Simulation summary

MGGAC run on USn3 [#123], +4.5% isotropic strain within the (110) plane finished: total magnetic moment per atom = 0.00 μ_B/atom
HSEsol run on URuIn5 [#123] (remark: not the ground state) finished: total magnetic moment per atom = 0.41 μ_B/atom
rVV10 run on α-oxygen (O), +2% uniaxial deformation along [010] (remark: doubtful: a reported test of magnetic order or of stability may not show what is said of it) finished: total magnetic moment per atom = 1.00 μ_B/atom
r2SCAN run on Hf2Mn3Co [#166] finished: total magnetic moment per atom = 1.07 μ_B/atom
HSE06 run on CoRhAl [#156] finished: total magnetic moment per atom = 0.85 μ_B/atom
AM05 run on W2Fe3Si [#194], 120° spin configuration finished: total magnetic moment per atom = 0.00 μ_B/atom
PBEsol run on CoNi5Al [#107] finished: total magnetic moment per atom = 0.53 μ_B/atom
PBEsol+SOC run on CaReF6 [#166] finished: total magnetic moment per atom = 0.36 μ_B/atom
r2SCAN run on Ru3Ni2 [#166], with the lattice vectors of Co3Ni2 finished: total magnetic moment per atom = 0.21 μ_B/atom
r2SCAN run on Rb3MnO4 [#121], with the lattice vectors of K3MnO4 finished: total magnetic moment per atom = 0.25 μ_B/atom
HSE06 run on La2MnPd3P4 [#115] (remark: not the ground state) finished: total magnetic moment per atom = 0.44 μ_B/atom
PBEsol run on L10 NiFe [#123], +3.38% [001]/[100] shear strain finished: total magnetic moment per atom = 1.57 μ_B/atom; vs experiment: unstrained Fe0.5Ni0.5 (alloy, Fm-3m): saturation moment per atom = 1.56 μB (single crystal, 300 K, disordered, volume magnetization)